VTa2NbO8 (space group Cmm2) | GGA-PBE | density of states N(E) averaged over approximately E_F ± 0.4 eV 0.393 states/eV per atom | spin polarization near E_F 34.05 % | maximum spin magnetic moment on a single atom 2.134 μB
W2Mo3 (space group C2/m), (100) surface, 12.8 Å film | GGA-PBE | density of states N(E) averaged over approximately E_F ± 0.2 eV 0.731 states/eV per atom
ScSb3Te6, freestanding sheet | HSEsol | E_vac − E_CBM 4.40 eV
Ga2NP (space group P3m1), S(P) defect, substitution level 1/9 | GGA-PBEsol | length of lattice vector a 3.513 angstrom | lattice parameter c 5.838 angstrom | average bond length at the dopant site (4 nearest neighbors) 2.346 angstrom | volume change per atom 0.540 %
Ga10AlInP10As2 (space group P1), neutral As interstitial, 24-atom cell, from the pure elements | GGA-PBEsol | energy of formation 2.45 eV
La3CuGeSe7 (space group P6_3), Sb(Se) defect (site 1 of 3), substitution level 1/14 | PW91 (remark: doubtful: it includes the strain energy of another functional's geometry) | ΔE_sub 2.51 eV
InGaAlP3 (space group P3m1), (11-20)-oriented surface, 5.9 Å thick film | GGA-PBEsol | mean nearest-neighbor separation 2.369 angstrom | film thickness measured between the outermost atomic centers 4.659 angstrom | minimum nearest-neighbour distance 2.321 angstrom
GaAl2N3 (space group Cmc21) | GGA-PBE | length of lattice vector a 3.157 angstrom | unit-cell edge length b 16.41 angstrom | lattice parameter c 5.097 angstrom
ordered Sn0.25Si0.25Ge0.5 (space group I-42d), (110)-oriented surface, 10.3 Å slab, dangling bonds saturated with H | PBE+D3 | VBM depth below vacuum 4.48 eV
Ga2Al2GeO8 (space group C2/m) | GGA-PBEsol (remark: without LO-TO splitting) | ω_max(Γ) 813 1/cm
In2NAs (space group R3m), (11-20)-oriented surface, 7.7 Å thick film | r²SCAN | VBM depth below vacuum 5.00 eV
zinc-blende MgSe (space group F-43m), (110)-oriented surface, 4.2 Å thick film | HSE06@PBE | E_vac − E_CBM 3.09 eV